Calculated properties

neutral Sr atom interacting with a neutral Re atom in vacuum, lowest-energy state found, with respect to the isolated atoms
functional: scalar-relativistic CCSD(T)
remark: not checked against measurements; lacks spin-orbit coupling, which matters here
interaction energy (1.1 Å apart): 144.6 eV
interaction energy (1.2 Å apart): 92.44 eV
interaction energy (1.3 Å apart): 59.70 eV
interaction energy (1.4 Å apart): 38.39 eV
interaction energy (1.5 Å apart): 24.52 eV
interaction energy (1.6 Å apart): 15.63 eV

an isolated pair of neutral He and Tc atoms, lowest electronic state found, relative to the separate atoms
functional: scalar-relativistic LDA
remark: not checked against measurements
interaction energy (1.3 Å apart): 3.182 eV
interaction energy (1.4 Å apart): 1.904 eV
interaction energy (1.5 Å apart): 1.230 eV
interaction energy (1.6 Å apart): 0.921 eV
interaction energy (1.8 Å apart): 0.572 eV
interaction energy (2 Å apart): 0.312 eV

neutral S atom interacting with a neutral Bi atom in vacuum, lowest-energy state found, with respect to the isolated atoms
functional: scalar-relativistic CCSD(T)
remark: not checked against measurements; lacks spin-orbit coupling, which matters here; less sure, as one determinant describes the pair poorly
interaction energy (2.2 Å apart): -2.787 eV

neutral Br atom interacting with a neutral Sb atom in vacuum, lowest-energy state found, with respect to the isolated atoms
functional: scalar-relativistic LDA
remark: not checked against measurements
interaction energy (0.3 Å apart): 10540.0 eV
interaction energy (0.35 Å apart): 7170.4 eV
interaction energy (0.4 Å apart): 5039.9 eV
interaction energy (0.45 Å apart): 3548.3 eV
interaction energy (0.5 Å apart): 2575.6 eV
interaction energy (0.6 Å apart): 1466.4 eV

neutral P atom interacting with a neutral Ar atom in vacuum, lowest-energy state found, with respect to the isolated atoms
functional: scalar-relativistic Hartree-Fock
remark: not checked against measurements
interaction energy (1 Å apart): 86.18 eV
interaction energy (1.1 Å apart): 57.04 eV
interaction energy (1.2 Å apart): 37.80 eV
interaction energy (1.3 Å apart): 25.38 eV
interaction energy (1.4 Å apart): 17.39 eV
interaction energy (1.5 Å apart): 12.25 eV

neutral F atom interacting with a neutral As atom in vacuum, lowest-energy state found, with respect to the isolated atoms
functional: scalar-relativistic ωB97M-V
remark: not checked against measurements
interaction energy (0.45 Å apart): 817.6 eV
interaction energy (0.5 Å apart): 600.1 eV
interaction energy (0.6 Å apart): 343.7 eV
interaction energy (0.7 Å apart): 208.0 eV
interaction energy (0.8 Å apart): 122.6 eV
interaction energy (0.9 Å apart): 69.57 eV

neutral Cl atom interacting with a neutral Sc atom in vacuum, lowest-energy state found, with respect to the isolated atoms
functional: scalar-relativistic Hartree-Fock
remark: not checked against measurements
interaction energy (0.15 Å apart): 12222.4 eV
interaction energy (0.2 Å apart): 7024.0 eV
interaction energy (0.25 Å apart): 4510.6 eV
interaction energy (0.3 Å apart): 3036.0 eV
interaction energy (0.35 Å apart): 2077.2 eV
interaction energy (0.4 Å apart): 1472.8 eV

neutral N atom interacting with a neutral Zr atom in vacuum, lowest-energy state found, with respect to the isolated atoms
functional: scalar-relativistic MP2
remark: not checked against measurements
interaction energy (0.3 Å apart): 2315.6 eV
interaction energy (0.35 Å apart): 1578.1 eV
interaction energy (0.4 Å apart): 1109.7 eV
interaction energy (0.45 Å apart): 804.0 eV
interaction energy (0.5 Å apart): 597.8 eV
interaction energy (0.6 Å apart): 345.9 eV

an isolated pair of neutral Ar and Mn atoms, lowest electronic state found, relative to the separate atoms
functional: scalar-relativistic MP2
remark: not checked against measurements
interaction energy (3.25 Å apart): 0.091 eV
interaction energy (3.5 Å apart): 0.034 eV

neutral B atom interacting with a neutral Lu atom in vacuum, lowest-energy state found, with respect to the isolated atoms
functional: scalar-relativistic CCSD(T)
remark: not checked against measurements
interaction energy (1.8 Å apart): -0.163 eV

neutral Na atom interacting with a neutral Mg atom in vacuum, lowest-energy state found, with respect to the isolated atoms
functional: scalar-relativistic CCSD(T)
remark: not checked against measurements
interaction energy (2.4 Å apart): 0.714 eV
interaction energy (2.6 Å apart): 0.340 eV
interaction energy (2.8 Å apart): 0.119 eV
interaction energy (3 Å apart): 0.000 eV

neutral O atom interacting with a neutral Cl atom in vacuum, lowest-energy state found, with respect to the isolated atoms
functional: scalar-relativistic r2SCAN
remark: not checked against measurements
interaction energy (0.8 Å apart): 68.25 eV
interaction energy (0.9 Å apart): 35.55 eV
interaction energy (1 Å apart): 17.32 eV
interaction energy (1.1 Å apart): 7.259 eV
interaction energy (1.2 Å apart): 1.799 eV
interaction energy (1.3 Å apart): -1.057 eV

neutral Sc atom interacting with a neutral Ir atom in vacuum, lowest-energy state found, with respect to the isolated atoms
functional: scalar-relativistic PBE0
remark: not checked against measurements
interaction energy (0.7 Å apart): 667.3 eV
interaction energy (0.8 Å apart): 382.9 eV
interaction energy (0.9 Å apart): 224.1 eV

neutral Li atom interacting with a neutral Ni atom in vacuum, lowest-energy state found, with respect to the isolated atoms
functional: scalar-relativistic MP2
remark: not checked against measurements
interaction energy (0.07 Å apart): 10358.7 eV
interaction energy (0.1 Å apart): 6078.1 eV
interaction energy (0.125 Å apart): 4254.1 eV
interaction energy (0.15 Å apart): 3117.7 eV
interaction energy (0.2 Å apart): 1803.3 eV
interaction energy (0.25 Å apart): 1107.3 eV

neutral Be atom interacting with a neutral Si atom in vacuum, lowest-energy state found, with respect to the isolated atoms
functional: scalar-relativistic PBE0
remark: not checked against measurements
interaction energy (1.2 Å apart): 11.06 eV
interaction energy (1.3 Å apart): 7.277 eV
interaction energy (1.4 Å apart): 4.541 eV
interaction energy (1.5 Å apart): 2.337 eV
interaction energy (1.6 Å apart): 0.725 eV
interaction energy (1.8 Å apart): -1.014 eV

neutral Ga atom interacting with a neutral Ba atom in vacuum, lowest-energy state found, with respect to the isolated atoms
functional: scalar-relativistic MP2
remark: not checked against measurements
interaction energy (1.5 Å apart): 28.39 eV
interaction energy (1.6 Å apart): 19.81 eV
interaction energy (1.8 Å apart): 9.711 eV
interaction energy (2 Å apart): 4.725 eV
interaction energy (2.2 Å apart): 2.235 eV
interaction energy (2.4 Å apart): 0.772 eV

an isolated pair of neutral O and Sr atoms, lowest electronic state found, relative to the separate atoms
functional: scalar-relativistic MP2
remark: not checked against measurements
interaction energy (0.15 Å apart): 10077.1 eV
interaction energy (0.2 Å apart): 5885.1 eV
interaction energy (0.25 Å apart): 3779.3 eV
interaction energy (0.3 Å apart): 2495.5 eV
interaction energy (0.35 Å apart): 1700.9 eV
interaction energy (0.4 Å apart): 1196.9 eV

neutral Cu atom interacting with a neutral Rb atom in vacuum, lowest-energy state found, with respect to the isolated atoms
functional: scalar-relativistic ωB97M-V
remark: not checked against measurements
interaction energy (0.25 Å apart): 10883.9 eV
interaction energy (0.3 Å apart): 7110.4 eV
interaction energy (0.35 Å apart): 4715.8 eV
interaction energy (0.4 Å apart): 3279.2 eV
interaction energy (0.45 Å apart): 2356.1 eV
interaction energy (0.5 Å apart): 1716.1 eV

neutral B atom interacting with a neutral Sb atom in vacuum, lowest-energy state found, with respect to the isolated atoms
functional: scalar-relativistic CCSD(T)
remark: not checked against measurements
interaction energy (0.4 Å apart): 1016.7 eV
interaction energy (0.45 Å apart): 754.5 eV
interaction energy (0.5 Å apart): 568.3 eV
interaction energy (0.6 Å apart): 326.5 eV
interaction energy (0.7 Å apart): 192.2 eV
interaction energy (0.8 Å apart): 117.4 eV

neutral Si atom interacting with a neutral Lu atom in vacuum, lowest-energy state found, with respect to the isolated atoms
functional: scalar-relativistic Hartree-Fock
remark: not checked against measurements
interaction energy (0.6 Å apart): 774.4 eV
interaction energy (0.7 Å apart): 453.9 eV
interaction energy (0.8 Å apart): 284.7 eV
interaction energy (0.9 Å apart): 185.0 eV
interaction energy (1 Å apart): 121.7 eV
interaction energy (1.1 Å apart): 79.24 eV

neutral K atom interacting with a neutral Se atom in vacuum, lowest-energy state found, with respect to the isolated atoms
functional: scalar-relativistic Hartree-Fock
remark: not checked against measurements
interaction energy (1.8 Å apart): 6.974 eV
interaction energy (2 Å apart): 2.941 eV
interaction energy (2.2 Å apart): 0.711 eV
interaction energy (2.4 Å apart): -0.453 eV

neutral Si atom interacting with a neutral Sn atom in vacuum, lowest-energy state found, with respect to the isolated atoms
functional: scalar-relativistic PBE0
remark: not checked against measurements
interaction energy (0.25 Å apart): 7533.1 eV
interaction energy (0.3 Å apart): 5016.9 eV
interaction energy (0.35 Å apart): 3488.0 eV
interaction energy (0.4 Å apart): 2456.1 eV
interaction energy (0.5 Å apart): 1308.3 eV
interaction energy (0.6 Å apart): 766.2 eV

an isolated pair of neutral He and Cd atoms, lowest electronic state found, relative to the separate atoms
functional: scalar-relativistic ωB97M-V
remark: not checked against measurements
interaction energy (2.2 Å apart): 0.499 eV
interaction energy (2.4 Å apart): 0.289 eV
interaction energy (2.6 Å apart): 0.165 eV
interaction energy (2.8 Å apart): 0.091 eV
interaction energy (3 Å apart): 0.049 eV
interaction energy (3.25 Å apart): 0.020 eV

an isolated pair of neutral Be and Al atoms, lowest electronic state found, relative to the separate atoms
functional: scalar-relativistic r2SCAN
remark: not checked against measurements
interaction energy (0.25 Å apart): 857.9 eV
interaction energy (0.3 Å apart): 612.7 eV
interaction energy (0.35 Å apart): 446.2 eV
interaction energy (0.4 Å apart): 328.3 eV
interaction energy (0.45 Å apart): 243.8 eV
interaction energy (0.5 Å apart): 183.0 eV

neutral S atom interacting with a neutral Nb atom in vacuum, lowest-energy state found, with respect to the isolated atoms
functional: scalar-relativistic r2SCAN
remark: not checked against measurements
interaction energy (1.1 Å apart): 71.45 eV
interaction energy (1.2 Å apart): 45.32 eV
interaction energy (1.3 Å apart): 27.85 eV
interaction energy (1.4 Å apart): 15.98 eV
interaction energy (1.5 Å apart): 8.002 eV
interaction energy (1.6 Å apart): 2.655 eV

neutral Cu atom interacting with a neutral Hf atom in vacuum, lowest-energy state found, with respect to the isolated atoms
functional: scalar-relativistic Hartree-Fock
remark: not checked against measurements; lacks spin-orbit coupling, which matters here
interaction energy (1.6 Å apart): 10.50 eV
interaction energy (1.8 Å apart): 5.273 eV
interaction energy (2 Å apart): 2.637 eV
interaction energy (2.2 Å apart): 1.175 eV

neutral Nb atom interacting with a neutral Ba atom in vacuum, lowest-energy state found, with respect to the isolated atoms
functional: scalar-relativistic r2SCAN
remark: not checked against measurements
interaction energy (2.4 Å apart): -1.090 eV
interaction energy (2.6 Å apart): -1.568 eV

neutral Rb atom interacting with a neutral Ag atom in vacuum, lowest-energy state found, with respect to the isolated atoms
functional: scalar-relativistic Hartree-Fock
remark: not checked against measurements
interaction energy (1.3 Å apart): 56.57 eV
interaction energy (1.4 Å apart): 38.34 eV
interaction energy (1.5 Å apart): 26.28 eV
interaction energy (1.6 Å apart): 18.21 eV
interaction energy (1.8 Å apart): 9.032 eV
interaction energy (2 Å apart): 4.656 eV

an isolated pair of neutral Al and Rb atoms, lowest electronic state found, relative to the separate atoms
functional: scalar-relativistic CCSD(T)
remark: not checked against measurements
interaction energy (0.25 Å apart): 5683.3 eV
interaction energy (0.3 Å apart): 3702.3 eV
interaction energy (0.35 Å apart): 2528.2 eV
interaction energy (0.4 Å apart): 1805.0 eV
interaction energy (0.45 Å apart): 1336.8 eV
interaction energy (0.5 Å apart): 1009.5 eV

neutral Be atom interacting with a neutral Br atom in vacuum, lowest-energy state found, with respect to the isolated atoms
functional: scalar-relativistic LDA
remark: not checked against measurements
interaction energy (0.1 Å apart): 9745.9 eV
interaction energy (0.125 Å apart): 6751.6 eV
interaction energy (0.15 Å apart): 4879.5 eV
interaction energy (0.2 Å apart): 2785.8 eV
interaction energy (0.25 Å apart): 1752.4 eV
interaction energy (0.3 Å apart): 1191.0 eV

neutral N atom interacting with a neutral Cu atom in vacuum, lowest-energy state found, with respect to the isolated atoms
functional: scalar-relativistic ωB97M-V
remark: not checked against measurements
interaction energy (0.9 Å apart): 40.35 eV
interaction energy (1 Å apart): 23.74 eV
interaction energy (1.1 Å apart): 13.27 eV
interaction energy (1.2 Å apart): 6.732 eV
interaction energy (1.3 Å apart): 2.748 eV
interaction energy (1.4 Å apart): 0.402 eV

neutral N atom interacting with a neutral Sr atom in vacuum, lowest-energy state found, with respect to the isolated atoms
functional: scalar-relativistic CCSD(T)
remark: not checked against measurements; less sure, as one determinant describes the pair poorly
interaction energy (1 Å apart): 42.98 eV